With r2SCAN, we obtain for an In atom (bonded to 5 O; 3.58 Å from the defect) at an O vacancy holding two H (charge +2; as one H on metal and a hydroxyl; the missing O was bonded to 2 In and 1 Ga; nearest metals Ga at 1.7 Å, In at 2.0 Å, In at 2.3 Å, In at 3.6 Å and Zn at 4.6 Å) in amorphous InGaZnO4 of low density (4.75 g/cm³) (remark: such values missed their lab check, which had only other elements; a learned potential made the glass) a quadrupole coupling C_Q of ¹¹⁵In of 285 MHz and a field-gradient asymmetry η of 0.64.